Computed values

When SrZn₂F₆ [P3̄1m] is calculated with PET-MAD-S 1.6 (machine-learned potential), the elastic constant C44 is 38.61 GPa, the Poisson's ratio νH in the Hill approximation is 0.338, the isotropic aggregate VP is 5.047 km s⁻¹, the polycrystalline shear wave velocity is 2.499 km s⁻¹ and the θD from elastic constants is 345.0 K.
When Cs₂AgCoI₆ [P3̄m1] is calculated with SevenNet-l3i5+D3(BJ) (machine-learned potential), the elastic constant C44 is 0.99 GPa, the highest Gamma-point phonon wavenumber of the calculated cell is 146.3 cm⁻¹ and the Poisson's ratio νH in the Hill approximation is 0.381.
We ran PET-OMat-S (machine-learned potential) on MgLa₃Al₂ [P3̄m1] and found that its elastic constant C44 is 22.13 GPa, its Poisson's ratio νH in the Hill approximation is 0.244, its isotropic aggregate VP is 3.969 km s⁻¹, its polycrystalline shear wave velocity is 2.308 km s⁻¹ and its θD from elastic constants is 249.7 K.
We ran DFT-PBEsol on SrNb2O6 [P-31m] and found that its elastic constant C44 is 37.59 GPa, its highest Gamma-point phonon wavenumber of the calculated cell is 729.5 cm⁻¹, its Poisson's ratio νH in the Hill approximation is 0.315, its isotropic aggregate VP is 5.732 km s⁻¹, its polycrystalline shear wave velocity is 2.978 km s⁻¹ and its θD from elastic constants is 409.5 K.
We ran SevenNet-l3i5 (machine-learned potential) on Ta₄ZnGaC₂ [P6̄m2] and found that its elastic constant C44 is 100.1 GPa, its Poisson's ratio νH in the Hill approximation is 0.316, its isotropic aggregate VP is 4.849 km s⁻¹, its polycrystalline shear wave velocity is 2.515 km s⁻¹ and its θD from elastic constants is 344.9 K.
We ran PET-OMat-S (machine-learned potential) on Nb₂W₃Mo₄ [P3̄m1] and found that its elastic constant C44 is 122.2 GPa, its Poisson's ratio νH in the Hill approximation is 0.311, its isotropic aggregate VP is 5.600 km s⁻¹, its polycrystalline shear wave velocity is 2.933 km s⁻¹ and its θD from elastic constants is 384.6 K.
We ran MACE-MPA-0 (machine-learned potential) on Cs4RuO4 [I4/m] (remark: not the ground state) and found that its elastic constant C44 is 2.97 GPa, its Poisson's ratio νH in the Hill approximation is 0.354, its isotropic aggregate VP is 2.394 km s⁻¹, its polycrystalline shear wave velocity is 1.137 km s⁻¹ and its θD from elastic constants is 129.7 K.
When Co₂Pd₂Ni₃ [R3m] is calculated with EAM (force field), the elastic constant C44 is 54.33 GPa, the Poisson's ratio νH in the Hill approximation is 0.336, the isotropic aggregate VP is 4.978 km s⁻¹, the polycrystalline shear wave velocity is 2.475 km s⁻¹ and the θD from elastic constants is 358.3 K.
When RaCd2Sb2 [P-3m1] is calculated with PET-MAD-S 1.6 (machine-learned potential), the elastic constant C44 is 9.82 GPa, the Poisson's ratio νH in the Hill approximation is 0.315, the isotropic aggregate VP is 3.046 km s⁻¹, the polycrystalline shear wave velocity is 1.584 km s⁻¹ and the θD from elastic constants is 162.6 K.
We ran PET-OMat-S (machine-learned potential) on Mg₂LaPd₂ [I4/mmm] and found that its elastic constant C44 is 12.33 GPa, its Poisson's ratio νH in the Hill approximation is 0.394, its isotropic aggregate VP is 3.805 km s⁻¹, its polycrystalline shear wave velocity is 1.590 km s⁻¹ and its θD from elastic constants is 191.6 K.
When Ta₂NbVN₄ [P6̄m2] is calculated with DFT-PBEsol, the elastic constant C44 is 242.3 GPa, the Poisson's ratio νH in the Hill approximation is 0.214, the isotropic aggregate VP is 7.665 km s⁻¹, the polycrystalline shear wave velocity is 4.624 km s⁻¹ and the θD from elastic constants is 703.5 K.
When In₂CrAlO₆ [R3] is calculated with MACE-MPA-0 (machine-learned potential), the elastic constant C44 is 83.54 GPa and the Poisson's ratio νH in the Hill approximation is 0.298.
When KScTe₄ [P4/nbm] is calculated with hybrid DFT (HSE06), the elastic constant C44 is 10.71 GPa, the Poisson's ratio νH in the Hill approximation is 0.254, the isotropic aggregate VP is 3.307 km s⁻¹, the polycrystalline shear wave velocity is 1.900 km s⁻¹ and the θD from elastic constants is 197.3 K.
When Sc2MoSi2 [P4/mbm] is calculated with SevenNet-0 (machine-learned potential), the elastic constant C44 is 57.74 GPa, the Poisson's ratio νH in the Hill approximation is 0.342, the isotropic aggregate VP is 6.427 km s⁻¹, the polycrystalline shear wave velocity is 3.150 km s⁻¹ and the θD from elastic constants is 407.7 K.
We ran SevenNet-0 (machine-learned potential) on Pt₂Ag₃ [P4₂/m] and found that its elastic constant C44 is 42.59 GPa, its Poisson's ratio νH in the Hill approximation is 0.405, its isotropic aggregate VP is 3.396 km s⁻¹, its polycrystalline shear wave velocity is 1.358 km s⁻¹ and its θD from elastic constants is 178.0 K.
We ran PET-OMat-S (machine-learned potential) on Mg₂Pd₃Sn₂ [R3m] and found that its elastic constant C44 is 33.09 GPa, its Poisson's ratio νH in the Hill approximation is 0.326, its isotropic aggregate VP is 4.235 km s⁻¹, its polycrystalline shear wave velocity is 2.152 km s⁻¹ and its θD from elastic constants is 269.1 K.
We ran PET-OMAD-S (machine-learned potential) on SrCaZn₂Sn₂ [P3m1] and found that its elastic constant C44 is 43.44 GPa, its Poisson's ratio νH in the Hill approximation is 0.212, its isotropic aggregate VP is 3.957 km s⁻¹, its polycrystalline shear wave velocity is 2.393 km s⁻¹ and its θD from elastic constants is 272.2 K.
When SrScAu₂Zn₂ [C2/m] is calculated with SevenNet-l3i5 (machine-learned potential), the elastic constant C44 is 11.46 GPa, the Poisson's ratio νH in the Hill approximation is 0.377, the isotropic aggregate VP is 3.072 km s⁻¹, the polycrystalline shear wave velocity is 1.366 km s⁻¹ and the θD from elastic constants is 163.1 K.
When Li₂CdSiTe₄ [I4̄2m] is calculated with DFT (LDA), the elastic constant C44 is 9.28 GPa, the highest Gamma-point phonon wavenumber of the calculated cell is 387.1 cm⁻¹, the Poisson's ratio νH in the Hill approximation is 0.355, the isotropic aggregate VP is 3.138 km s⁻¹, the polycrystalline shear wave velocity is 1.487 km s⁻¹ and the θD from elastic constants is 162.6 K.
When YPd₄Sb₂ [P4₂/mnm] is calculated with SevenNet-0 (machine-learned potential), the elastic constant C44 is 28.48 GPa, the Poisson's ratio νH in the Hill approximation is 0.402, the isotropic aggregate VP is 4.082 km s⁻¹, the polycrystalline shear wave velocity is 1.650 km s⁻¹ and the θD from elastic constants is 206.7 K.
We ran PET-MAD-S 1.6 (machine-learned potential) on Pd₃Au₃Ga₂ [P6̄2m] and found that its elastic constant C44 is 49.56 GPa, its Poisson's ratio νH in the Hill approximation is 0.386, its isotropic aggregate VP is 3.567 km s⁻¹, its polycrystalline shear wave velocity is 1.540 km s⁻¹ and its θD from elastic constants is 206.3 K.
We ran PET-MAD-S 1.6 (machine-learned potential) on Zr₃Pt₂AuAl₃ [P6̄2m] (remark: doubtful: it relaxed to a cell whose proportions differ from the given one's by over 8%) and found that its elastic constant C44 is 90.58 GPa, its Poisson's ratio νH in the Hill approximation is 0.344, its isotropic aggregate VP is 4.752 km s⁻¹, its polycrystalline shear wave velocity is 2.317 km s⁻¹ and its θD from elastic constants is 295.5 K.
When ordered In₀.₈Ga₀.₂As [I4/m] is calculated with PET-MAD-S 1.6 (machine-learned potential), the elastic constant C44 is 24.42 GPa, the highest Gamma-point phonon wavenumber of the calculated cell is 166.5 cm⁻¹, the Poisson's ratio νH in the Hill approximation is 0.279, the isotropic aggregate VP is 4.057 km s⁻¹, the polycrystalline shear wave velocity is 2.247 km s⁻¹ and the θD from elastic constants is 265.1 K.
When Al₂Te₃ (aluminum telluride) [R3̄] is calculated with SevenNet-l3i5 (machine-learned potential), the elastic constant C44 is 13.40 GPa, the Poisson's ratio νH in the Hill approximation is 0.309, the isotropic aggregate VP is 3.237 km s⁻¹, the polycrystalline shear wave velocity is 1.703 km s⁻¹ and the θD from elastic constants is 188.2 K.
When CsZn₂BO₃Cl₂ [R32] is calculated with DFT-PBEsol, the elastic constant C44 is 7.11 GPa, the Poisson's ratio νH in the Hill approximation is 0.331, the isotropic aggregate VP is 4.082 km s⁻¹, the polycrystalline shear wave velocity is 2.052 km s⁻¹, the θD from elastic constants is 242.5 K and the direction-averaged hole mass mh (harmonic mean) is 1.989 m_e.
We ran PET-OMat-S (machine-learned potential) on NbNiGe [I4/mmm] and found that its elastic constant C44 is 82.06 GPa, its Poisson's ratio νH in the Hill approximation is 0.292, its isotropic aggregate VP is 5.866 km s⁻¹, its polycrystalline shear wave velocity is 3.181 km s⁻¹ and its θD from elastic constants is 432.8 K.
When CuCd2AlS4 [I-4] is calculated with PET-MAD-S 1.6 (machine-learned potential), the elastic constant C44 is 35.83 GPa, the highest Gamma-point phonon wavenumber of the calculated cell is 429.6 cm⁻¹, the Poisson's ratio νH in the Hill approximation is 0.348, the isotropic aggregate VP is 4.869 km s⁻¹, the polycrystalline shear wave velocity is 2.352 km s⁻¹ and the θD from elastic constants is 282.9 K.
We ran PET-MAD-S 1.6 (machine-learned potential) on Pt7Ga2Sn [I4/mmm] and found that its elastic constant C44 is 62.28 GPa, its Poisson's ratio νH in the Hill approximation is 0.357, its isotropic aggregate VP is 3.942 km s⁻¹, its polycrystalline shear wave velocity is 1.856 km s⁻¹ and its θD from elastic constants is 244.9 K.
We ran PET-OMat-S (machine-learned potential) on Cd5Hg3Te8 [P-4] and found that its elastic constant C44 is 18.99 GPa and its Poisson's ratio νH in the Hill approximation is 0.325.
We ran EAM (force field) on TaCoNi2 [I-4m2] and found that its elastic constant C44 is 102.9 GPa, its Poisson's ratio νH in the Hill approximation is 0.335, its isotropic aggregate VP is 5.105 km s⁻¹, its polycrystalline shear wave velocity is 2.542 km s⁻¹ and its θD from elastic constants is 370.7 K.
We ran MACE-MPA-0 (machine-learned potential) on Sc2Ag3 [I4/mmm] and found that its elastic constant C44 is 50.27 GPa and its Poisson's ratio νH in the Hill approximation is 0.304.
When Ba2PtCuZn6 [R-3m] is calculated with PET-OMat-S (machine-learned potential), the elastic constant C44 is 35.32 GPa, the Poisson's ratio νH in the Hill approximation is 0.306, the isotropic aggregate VP is 3.591 km s⁻¹, the polycrystalline shear wave velocity is 1.899 km s⁻¹ and the θD from elastic constants is 223.4 K.